Compound & System & Theory & Remark & Result \\
\hline
gas-phase reaction [Ga(NMe2)]2 → 2 Ga(NMe2) & - & PBE0-D3(BJ) & not checked against measurements & Δ_dissH(298 K) 83.0 kJ/mol; ΔS(298 K, 1 bar) for the reaction 168 J/(mol K) \\
a-InGaZnO (In:Ga:Zn = 5:1:3) with one O atom replaced by F & mean over sites, Fermi level at the conduction band minimum, against ½F2 and ½O2 & DD-PBE0 & a learned potential made the glass; not checked against measurements; some sites trap no further electrons; some of its traps are shallow in r2SCAN, and may ionise in a larger cell & E_form, charge state -1 0.58 eV \\
P42/nmc-phase Hf0.5Zr0.5O2 with 6.25% La and 3.12% Ge cation substitution, compensated by vacancies on 1.56% of the O sites & stress-free, one quasi-random Zr15Hf14La2GeO63 cell & r²SCAN & not checked against measurements & smallest pseudocubic lattice constant 5.119 angstrom; intermediate pseudocubic lattice parameter 5.120 angstrom; maximum pseudocubic lattice parameter 5.210 angstrom \\
HfO2 (polar orthorhombic, No. 29) doped with Ca and Mo on 6.25% and 6.25% of the cation sites respectively & stress-free, one quasi-random Hf28Ca2Mo2O64 cell & r2SCAN+rVV10 & - & ECN(Ca) 6.7; mean bond length at Ca sites 2.291 angstrom; ECN(Hf) 6.6; mean bond length at Hf sites 2.127 angstrom; ECN(Mo) 6.1; mean bond length at Mo sites 1.962 angstrom \\
tetragonal (P42/nmc) Hf0.5Zr0.5O2 with Mg on 3.12% of the cation sites and compensating vacancies on 1.56% of the O sites & clamped to the polar phase's (111) plane at -2% biaxial strain, in its own lowest orientation, one quasi-random Zr16Hf15MgO63 cell & r2SCAN+rVV10 & not checked against measurements; the tetragonal cell is distorted, and is tetragonal only on average & average high-frequency dielectric constant ε∞ 4.81 \\
Si(SiH3)(OH)2-SiH3 + HF2⁻ + NH4⁺ (aqueous Si–Si cleavage, Si cluster model) & 3 further explicit waters, etchant at 1 mol/L, its parts already together, associative path & LC-ωPBE-D3(BJ)/SMD//B3LYP-D4 & this method missed its lab check & maximum Gibbs energy rise from the reactants or any minimum to a later transition state at 25 °C 74.6 kJ/mol; log10 of the per-bond transition state theory rate in s⁻¹ at 25 °C with 1 M preformed etchant complex -0.3 \\
amorphous SiBCN with 8% H (modelled as Si28B24N54C8H10) & reaction B-N + NH3 → B-NH2 + H-N of one molecule with one B-N bond, at one 1.51 Å bond picked for a low product, with the attacked B bonded to 3 N, and the leaving N to 1 B and 2 Si at angles of 96° and 105° to the bond & r2SCAN on r2SCAN+rVV10 geometries & not checked against measurements; the glass is a bond-switching model; this glass's gap and easiest reactions may be those of defects & energy of the unreacted molecule adjacent to the bond vs. the isolated molecule and guest-free glass -0.39 eV \\
hydroxylated monoclinic ZrO2(-111) with 4.5 bridging OH nm⁻² & reaction O-H* + Ru(tmm)(CO)3 → O-Ru(CO)3(tmm·H)* (Ru(tmm)(CO)3 = tricarbonyl(trimethylenemethane)ruthenium) at a full inhibitor layer of aniline (bound by aniline + OH* → C6H6N* + H2O; 2.3 per nm²), less one molecule per cell,, 1.33 nm² cell & optB88-vdW//r2SCAN+rVV10 & not checked against measurements; other bonds change too & transition-state energy relative to the separated reactants 0.13 eV; activation barrier from the adsorbed state 1.24 eV; increase in TS energy caused by the inhibitor, relative to the uninhibited surface, each at its best site 0.01 eV; energy change of reaction from isolated reactants to adsorbed products -0.32 eV \\
4H-silicon carbide & La_Si, 4H polytype, quasi-cubic (k) Si site, charge -1, no free-carrier scattering, 1e20 defects/cm³, averaged over directions & PBEsol (partly with r2SCAN force constants) + T-matrix and Boltzmann transport & the same calculation in r2SCAN missed its lab check on dopants that give free carriers; the defect's scattering is probably a little low; from a small supercell, whose images affect the defect strongly & κ_lat at room temperature with the defect modeled as a pure force-constant perturbation 160 W/(m·K) \\
gas-phase dissociative electron attachment e⁻ + AlMe2(vinyl) → AlMe2 + C2H3⁻ & - & B2GP-PLYP-D3(BJ)//ωB97X-D3(BJ) & not checked against measurements & Eth (thermochemical, 0 K) 3.30 eV \\
a-InGaZnO (In:Ga:Zn = 2:2:1) with one O atom replaced by N & at an O site originally bonded to Ga at 1.83 Å, Ga at 1.99 Å, In at 2.14 Å, Fermi level at the conduction band minimum, against ½N2 and ½O2 & HISS & a learned potential made the glass; not checked against measurements, and a related check on crystals missed; one site in one model & E_form, charge state +1 6.53 eV; E_form, charge state -1 3.68 eV \\
two-dimensional NbOBr2 monolayer with the NbOI2-type lattice & at +1% biaxial strain, in a form with the cell's two metals shifted opposite ways, on the polar form's lattice & r²SCAN & not checked against measurements & E_rel (reference: polar structure) 11.93 meV per 8-atom cell \\
slab model of the monoclinic Hf0.5Zr0.5O2 (001) surface (P21/c, free-standing, 8 cation layers) & Hf and Zr in alternate planes, with 2 × (O replaced by 2 F) on each face per 27 Å² cell & HSE06 on r2SCAN+rVV10 geometries & not checked against measurements; the k-mesh can miss a band edge & electron affinity (EA) from the bulk conduction band minimum, higher-vacuum-level face 4.91 eV; electron affinity from the bulk CBM at the surface with the lower vacuum level 4.80 eV \\
reaction Ir(acac)3* → Ir(acac)2* + acac* on Al/Ir-terminated IrAl(110) & acac: acetylacetonate & harmonic transition-state theory on rev-vdW-DF2 & this method missed its lab check on barriers; DFT didn't follow the whole path & lg(k_fwd/s⁻¹) at 200 °C 4.6; lg(k_fwd/s⁻¹) at 300 °C 6.2; lg(k_fwd/s⁻¹) at 400 °C 7.3; common logarithm of the rate constant of the back reaction in s⁻¹ per site, at 300 °C and unit coverages -13.6; base-10 logarithm of the reactive sticking coefficient at 300 °C -4.5 \\
gas-phase protolysis transition state [TaCl5···CH3CH(CH3)OH]‡ leading to Ta(CH3CH(CH3)O)Cl4 + HCl & singlet path & ωB97X-D3(BJ) & - & abs(ν_imag) 694 cm⁻¹; Hirshfeld charge of the first reactant fragment -0.07 e \\
neutral S atom interacting with a neutral W atom in vacuum & lowest electronic state found & scalar-relativistic r2SCAN & - & energy gap between the two lowest electronic configurations found at 0.8 Å 0.10 eV; energy gap between the two lowest electronic configurations found at 0.9 Å 0.71 eV; energy gap between the two lowest electronic configurations found at 1.1 Å 0.03 eV; energy gap between the two lowest electronic configurations found at 1.2 Å 0.10 eV; energy gap between the two lowest electronic configurations found at 1.3 Å 0.80 eV; energy gap between the two lowest electronic configurations found at 1.4 Å 0.81 eV \\
otherwise clean Si(001)-2×1 & band of the bend of GeH bonded to Ge and two Si (4 modes per cell) at the reacting site before the step H* + H* → H2(g) (at the two atoms of one dimer (Ge-H and Ge-H)), 2.4 nm² cell & GGA-PBEsol & - & intensity-weighted harmonic frequency ΣI_iω_i/ΣI_i 543 cm⁻¹ \\
amorphous Ga-Zn-O with Ga:Zn = 5:1 & Ga atom (bonded to 5 O; 3.13 Å from the defect) at an O vacancy (charge +2; the missing O was bonded to 3 Ga and 1 Zn; nearest metals Ga at 2.1 Å, Ga at 2.3 Å, Ga at 2.8 Å, Zn at 2.9 Å and Ga at 3.1 Å) & HSE06 on r2SCAN geometries & such values missed their lab check; a learned potential made the glass; includes a lasting rearrangement of the glass & ⁷¹Ga quadrupolar coupling constant C_Q 20.3 MHz \\
freestanding WSi2N4 monolayer with one Si vacancy & - & dielectric-dependent range-separated hybrid r2SCAN & a shallow level, mostly set by the cell's size; depends on the cell's size; such values missed their lab check & acceptor level (-1/0) above Ev 0.54 eV; acceptor level (-1/0) below Ec 2.72 eV; ε(0/-1) vs. vacuum -5.25 eV \\
ferroelectric Pca2_1 Hf0.5Zr0.5O2(001) film sandwiched between B-terminated TiB2(0001) electrodes under short-circuit conditions & 8 cation planes thick, ordered alloy, AlB2-type TiB2 strained to fit the film, abrupt single-domain model, polarization counted from cubic fluorite & RPBE on r2SCAN+rVV10 geometries & the same calculation in r2SCAN+rVV10 missed its lab check; includes any change in the interface's bonding & n-type Schottky barrier for P away from the electrode relative to P toward it -0.60 eV \\
a free-standing (100) film of 5 cation layers cut from rutile (P42/mnm) GeO2 & bare & one-shot HSE06 on r2SCAN+rVV10 orbitals and geometries & not checked against measurements; the k-mesh can miss a band edge & electron affinity from the bulk CBM, averaged over both surfaces 5.86 eV \\
amorphous InGaZnO_x (In/Ga/Zn molar ratio 2/3/1) & Ga atom (bonded to 6 O; 3.78 Å from the defect) at an O vacancy holding one H (charge +1; as H on metal; the missing O was bonded to 2 In and 1 Ga; nearest metals Ga at 1.7 Å, In at 2.1 Å, In at 3.3 Å, In at 3.5 Å and Ga at 3.6 Å) & r²SCAN & not checked against measurements; a learned potential made the glass; without the cell's charged background, about 0.2 eV higher per unit of positive charge; with the core hole its sign may differ & initial-state Ga 1s core-level shift (CLS) from the mean Ga binding energy in the defect-free film -0.23 eV; ΔEB(Ga 1s, initial state) with respect to the same site in the defect-free cell -0.04 eV \\
amorphous In-Ga-Zn oxide (In:Ga:Zn = 1:1:4) & O atom (bonded to 1 In and 2 Zn at 1.86 to 2.08 Å), defect-free, quenched sample 4 & r²SCAN & such values missed their lab check; a learned potential made the glass & oxygen-17 quadrupolar coupling C_Q 4.73 MHz; quadrupolar asymmetry 0.30 \\
SrMg2 Laves phase & r2SCAN structure & r2SCAN with spin–orbit coupling & - & product of bulk resistivity and electron mean free path for current along a, with constant mean free path 19.7 ×10⁻¹⁶ Ω m²; ρ₀λ product along c (constant mean free path approximation) 21.9 ×10⁻¹⁶ Ω m²; resistivity × mean free path (constant MFP, based on direction-averaged conductivity) 20.4 ×10⁻¹⁶ Ω m² \\